## VMo3Ge5Si3 (Pm, #6), neutral Si-site vacancy (next to 3 Ge, 4 Mo, 2 Si and 1 V), 24-atom cell
LDA results
density of states within about 0.4 eV of the Fermi level: 0.478 states/eV per atom

## calcium palladium oxide (CaPdO3) (Cmcm, #63), neutral Ca-site vacancy, 30-atom cell
optB86b-vdW results
net spin moment of the cell: 2 μB
largest spin moment on one atom: 0.242 μB

## intermetallic Y6RhZn5(010) surface (Cmmm, #65), 22.2 Å film
PBEsol results
density of states within about 0.2 eV of the Fermi level: 0.778 states/eV per atom

## Mn2CoS2O4 (Cm, #8)
HSE06 results
remark: doubtful: it includes the strain energy of another functional's geometry
formation energy: -0.98 eV per atom